Simulation summary

Crystal, Symmetry, Case, Method, Result
BaSrCuO3, "Pmmn, #59", (2+2) SL, r2SCAN+rVV10, DOS within ~0.4 eV of EF 0.128 states/eV per atom; spin polarization near the Fermi level 16.02 %
Ba2MgCu3Sb2P2, "Pm, #6", (2+2) SL, PBEsol, density 6.194 g/cm³; average nearest-neighbor distance 2.632 Å; lattice constant a 8.943 Å; lattice parameter b 4.535 Å; lattice parameter c 10.51 Å; angle β between the conventional lattice vectors a and c 90.13 deg
LiCuAl2Se4, I-4, -, PET-OMat-S (machine-learned potential), volume 22.8 Å³ per atom
ZrNb2N, P4/nmm, -, r²SCAN, volume 15.4 Å³ per atom
Rb4CuAgP2, C2/m, 1 + 1 superlattice, PBEsol, formation enthalpy -0.29 eV per atom
Rh2Cu3Ni3, "Pmmn, #59", (2+2) SL, PET-OMat-S (machine-learned potential), formation enthalpy 0.05 eV per atom
Co2HfSi2, I4/mmm, -, LAK, DOS within ~0.4 eV of EF 0.425 states/eV per atom
CsKCAs2, "Cm, #8", (3+3) SL, HSE06, volume 37.3 Å³ per atom